First-principles data

formula & symmetry & theory & result \\
\hline
orthorhombic CaIrSn & No. 62 & r²SCAN & r2SCAN superconducting coherence length in the clean limit 2770 nm; London magnetic penetration depth of the defect-free crystal from r2SCAN 59 nm; λ$_{ep}$⟨(ħω)²⟩ with the r²SCAN functional 68 meV²; ω$_{log}$ 9.8 meV \\
orthorhombic V$_3$Cr$_2$B$_6$ & No. 65 & r²SCAN & r2SCAN superconducting coherence length in the clean limit 526 nm; London magnetic penetration depth of the defect-free crystal from r2SCAN 56 nm; λ$_{ep}$⟨(ħω)²⟩ with the r²SCAN functional 890 meV²; ω$_{log}$ 40.0 meV \\
monoclinic Zr$_5$NbC$_6$ & No. 12 & r²SCAN & r2SCAN superconducting coherence length in the clean limit 2003 nm; London magnetic penetration depth of the defect-free crystal from r2SCAN 53 nm; λ$_{ep}$⟨(ħω)²⟩ with the r²SCAN functional 884 meV²; r2SCAN logarithmically averaged phonon energy ħω_log 37.6 meV \\
Tm2Ni2Sn & P4/mbm & r²SCAN & r2SCAN superconducting coherence length in the clean limit 2155 nm; London magnetic penetration depth of the defect-free crystal from r2SCAN 54 nm; λ$_{ep}$⟨(ħω)²⟩ with the r²SCAN functional 75 meV²; r2SCAN logarithmically averaged phonon energy ħω_log 11.8 meV \\
SrAgIn4 & Cmcm & r²SCAN & r2SCAN superconducting coherence length in the clean limit 1073 nm; London magnetic penetration depth of the defect-free crystal from r2SCAN 53 nm; λ$_{ep}$⟨(ħω)²⟩ with the r²SCAN functional 44 meV²; r2SCAN logarithmically averaged phonon energy ħω_log 7.3 meV; pair-breaking current density in the absence of defects 3.3 MA/cm² \\
orthorhombic ErNiRu & No. 74 & r²SCAN & r2SCAN superconducting coherence length in the clean limit 546 nm; London magnetic penetration depth of the defect-free crystal from r2SCAN 57 nm; λ$_{ep}$⟨(ħω)²⟩ with the r²SCAN functional 144 meV²; r2SCAN logarithmically averaged phonon energy ħω_log 15.3 meV \\
hexagonal HfSi$_2$ & No. 180 & r²SCAN & r2SCAN superconducting coherence length in the clean limit 856 nm; London magnetic penetration depth of the defect-free crystal from r2SCAN 44 nm; λ$_{ep}$⟨(ħω)²⟩ with the r²SCAN functional 324 meV²; ω$_{log}$ 23.5 meV \\
Sc2ZrN3 & Immm & r²SCAN & r2SCAN superconducting coherence length in the clean limit 3729 nm; London magnetic penetration depth of the defect-free crystal from r2SCAN 41 nm; λ$_{ep}$⟨(ħω)²⟩ with the r²SCAN functional 891 meV²; r2SCAN logarithmically averaged phonon energy ħω_log 44.9 meV \\
YAu2Si2 & I4/mmm & r²SCAN & r2SCAN superconducting coherence length in the clean limit 5051 nm; London magnetic penetration depth of the defect-free crystal from r2SCAN 46 nm; product λ⟨ω²⟩ of EPC constant and mean square phonon frequency 154.8 meV²; r2SCAN logarithmically averaged phonon energy ħω_log 12.6 meV \\
Hf$_2$PbC MAX phase & - & r²SCAN & r2SCAN superconducting coherence length in the clean limit 2012 nm; London magnetic penetration depth of the defect-free crystal from r2SCAN 44 nm; λ$_{ep}$⟨(ħω)²⟩ with the r²SCAN functional 320 meV²; ω$_{log}$ 15.4 meV \\
Ho2RuZn3 & R-3m & r²SCAN & r2SCAN superconducting coherence length in the clean limit 1005 nm; London magnetic penetration depth of the defect-free crystal from r2SCAN 51 nm; λ$_{ep}$⟨(ħω)²⟩ with the r²SCAN functional 82 meV²; ω$_{log}$ 11.5 meV \\
orthorhombic ErTl & No. 63 & r²SCAN & r2SCAN superconducting coherence length in the clean limit 1748 nm; London magnetic penetration depth of the defect-free crystal from r2SCAN 63 nm; λ$_{ep}$⟨(ħω)²⟩ with the r²SCAN functional 40 meV²; r2SCAN logarithmically averaged phonon energy ħω_log 8.1 meV \\
monoclinic Zr$_2$V$_2$C$_3$ & No. 12 & r²SCAN & r2SCAN superconducting coherence length in the clean limit 736 nm; London magnetic penetration depth of the defect-free crystal from r2SCAN 82 nm; λ$_{ep}$⟨(ħω)²⟩ with the r²SCAN functional 615 meV²; r2SCAN logarithmically averaged phonon energy ħω_log 26.2 meV \\
tetragonal In$_4$As$_3$S & No. 121 & r²SCAN & r2SCAN superconducting coherence length in the clean limit 2807 nm; London magnetic penetration depth of the defect-free crystal from r2SCAN 70 nm; λ$_{ep}$⟨(ħω)²⟩ with the r²SCAN functional 94 meV²; r2SCAN logarithmically averaged phonon energy ħω_log 9.3 meV \\
orthorhombic Zr$_4$BN$_2$ & No. 63 & r²SCAN & r2SCAN superconducting coherence length in the clean limit 2359 nm; intrinsic London penetration depth 80 nm; λ$_{ep}$⟨(ħω)²⟩ with the r²SCAN functional 482 meV²; r2SCAN logarithmically averaged phonon energy ħω_log 27.7 meV \\
tetragonal Ta$_2$Si & No. 140 & r²SCAN & r2SCAN superconducting coherence length in the clean limit 1465 nm; London magnetic penetration depth of the defect-free crystal from r2SCAN 64 nm; product λ⟨ω²⟩ of EPC constant and mean square phonon frequency 147.4 meV²; r2SCAN logarithmically averaged phonon energy ħω_log 15.3 meV \\